DFT results

With ωB97X-D3(BJ), we obtain for the transition state of the gas-phase silylation Pt(CH3)3Cp + Si2H6 → Pt(SiH3)(CH3)2Cp + SiH3CH3 (S = 0 pathway) an imaginary frequency ν‡ (absolute value) of 193 cm⁻¹, a d(Pt–Si) of the additional bond between the reactants of 2.43 angstrom, a Mayer bond order of the extra platinum–silicon bond connecting the two reactant fragments of 0.60 and a net Hirshfeld charge on the first reactant moiety of -0.01 e.

With HSE06 hybrid DFT, we obtain for Pca2_1 Hf₀.₅Zr₀.₅O₂:(Al,Y) with 6.25% Al and 6.25% Y on the cation sublattice and 3.12% charge-compensating V_O on the O sublattice (zero external stress, one Hf₁₄Zr₁₄Al₂Y₂O₆₂ SQS supercell, one domain, index 1 for the long axis and 3 for the polar axis, pointing along P relative to fluorite) (remark: not checked against measurements) a d33,f of a substrate-clamped film along the c axis of -4.73 pm/V.

Calculations on dissociative electron ionisation of isolated CHF₂CF₂CH₂F (products: CHF₂CF₂, CH₂F⁺, 2 e⁻) (parent molecule: 1,1,2,2,3-pentafluoropropane) with B2GP-PLYP-D3(BJ)//ωB97X-D3(BJ) (remark: this method's mean absolute error is over its lab check's limit) yield a thermochemical threshold at 0 K of 12.95 eV.

With r2SCAN + SOC, we obtain for GaPtLi₂ (#216) (remark: not checked against measurements) a λe-ph of 0.425, a transport electron-phonon coupling constant λtr of 0.434 and an ω_log of 13.3 meV.

With HSE06 hybrid DFT, we obtain for Au at the Hf position in m-HfO₂ (charge -2, spin 1/2, about C1 symmetry, nucleus: Hf with 7 O at 2.05 to 2.29 Å, 3.04 Å from the atom with the most spin) (remark: hardly checked against measurements for such a metal; the isotropic part lacks core polarization) an isotropic hyperfine coupling constant of ¹⁷⁷Hf of -5.31 MHz and a dipolar ¹⁷⁷Hf hyperfine coupling constant T (A∥ = a_iso + 2T) of -0.24 MHz.

Calculations on HF* on O-precovered Ru(0001), 9.8 O nm⁻² (in-plane cell area 1.02 nm²) with rev-vdW-DF2 (remark: this method missed its lab check on clean surfaces; it binds differently on the clean surface) yield an adsorption energy penalty vs. the clean surface (positive = weaker binding) of -0.24 eV.

Calculations on tricarbonyl(trimethylenemethane)ruthenium adsorbed on a full inhibitor layer of bis(dimethylamino)dimethylsilane (bound by SiMe2(NMe2)2 + H* → SiC4H12N* + C2H7N; 2.0 per nm²), less one molecule per cell, on a-TiO₂ (4.1 OH/nm²) (A = 1.46 nm² per cell) with r2SCAN+rVV10 (remark: one patch of a glass that a learned potential made) yield a nearest-neighbour distance from the molecule's O to surface Ti of 3.32 angstrom, a precursor Ru height above the top non-hydrogen atom of the undisturbed layer of -0.3 angstrom and a total Bader charge of the adsorbed molecule of -0.01 e.

With r2SCAN+rVV10, we obtain for Pca2₁ HfO₂ with 6.25% Y on cation sites, compensated by vacancies on 1.56% of O sites ((001) film, -1% biaxial strain, one Hf₃₀Y₂O₆₃ SQS) (remark: not checked against measurements) an a-axis length of 5.192 angstrom, a unit-cell edge b of 4.984 angstrom and a lattice parameter c of 5.106 angstrom.

With optB88-vdW//r2SCAN+rVV10, we obtain for Mo(CO)6 adsorbed on a full inhibitor layer of ethanethiol (bound by EtSH + OH* → C2H5S* + H2O; 4.5 per nm²), less one molecule per cell, on a-Al₂O₃ (7.2 OH/nm²) (A = 1.11 nm² per cell) (remark: not checked against measurements; one patch of a glass that a learned potential made; the slab has a lower form) an energy change on adsorption of the intact molecule (negative if bound) of -0.83 eV.

With B2GP-PLYP-D3(BJ)//ωB97X-D3(BJ), we obtain for gaseous SiHCl2Br (name: bromodichlorosilane) (remark: not checked against measurements) an adiabatic electron affinity (EA_a) of 0.63 eV and a vertical electron detachment energy of the anion of 2.66 eV.

With scalar-relativistic LDA, we obtain for an isolated system of one neutral selenium atom and one neutral rubidium atom (lowest-energy state found, classical scattering from the repulsive branch, as a function of c.m. collision energy) (remark: not checked against measurements) a transport cross-section σtr at E = 100 eV of 4.60 Å², a transport cross-section σtr at E = 300 eV of 2.78 Å², a transport cross-section σtr at E = 1000 eV of 1.47 Å² and a transport cross-section σtr at E = 3000 eV of 0.772 Å².

With r2SCAN-D4//ωB97X-D3(BJ), we obtain for the gas-phase dissociation AcOH → OAc + H (parent molecule: acetic acid) (remark: not checked against measurements) a D_0 of 4.24 eV.

With rev-vdW-DF2//r2SCAN+rVV10, we obtain for the reaction N-H* + Ta(NMe2)5 → N-Ta(NMe2)4* + HNMe2 (first ligand exchange) on β-Si₃N₄(0001) with 6.0 surface NH₂ and 6.0 surface NH species per square nanometre (A = 1.50 nm² per surface cell) (remark: r2SCAN+rVV10 missed its lab check on barriers; includes a rearrangement after desorption) an overall activation energy, largest rise from any state to a later one, with desorption included of 1.62 eV.

With RPBE//rev-vdW-DF2, we obtain for CHCH(C)O* dissociation into CHCHO* and C* on Mo(111) (remark: not checked against measurements) a ΔEr (each adsorbed species calculated separately) of -0.07 eV.

With r2SCAN-D4//ωB97X-D3(BJ), we obtain for the gas-phase dissociative electron attachment e⁻ + c-C4HF7 → c-C4F7 + H⁻ (parent molecule: heptafluorocyclobutane) (remark: not checked against measurements) a thermochemical threshold at 0 K of 3.27 eV.

Calculations on gaseous PtBr2(CO)⁺ (cation of: dibromo(carbonyl)platinum) with ωB97M-V//ωB97X-D3(BJ) yield a multiplicity of the most stable spin state of 2.